DFT results

rev-vdW-DF2 predicts that wurtzite GaAs (-2.25% uniaxial strain along [11-20]) has an elastic strain energy of 4.249 meV per atom and a longitudinal stress in uniaxial tension (+) or compression (−) of -2.658 GPa.

LDA gives Sn6SSe2Te3 (space group C2/m) (+2% biaxial strain in the (001) plane) an elastic strain energy of 5.426 meV per atom and an average of the two in-plane principal stresses (tension taken as positive) of 1.560 GPa.